O vacancy close to the o-Hf0.5Zr0.5O2(100)/a-SiO2 heterointerface, 0.3 Å from interface 2, on the orthorhombic Hf0.5Zr0.5O2 side by HSE06 (remark: one site in one model; this method missed its lab check) -> E(0/-1) − E_v, orthorhombic Hf0.5Zr0.5O2 5.09 eV, E(-1/-2) − E_v, orthorhombic Hf0.5Zr0.5O2 5.44 eV
O vacancy with 2 La in place of Hf and Zr beside it near the interface of orthorhombic Hf0.5Zr0.5O2(100) on amorphous Al2O3, 0.0 Å into the a-Al2O3 from interface 1 by r2SCAN (remark: one site in one model; the same calculation in HSE06 missed its lab check) -> E(0/-1) − E_v, orthorhombic Hf0.5Zr0.5O2 4.05 eV, E(-1/-2) − E_v, orthorhombic Hf0.5Zr0.5O2 4.31 eV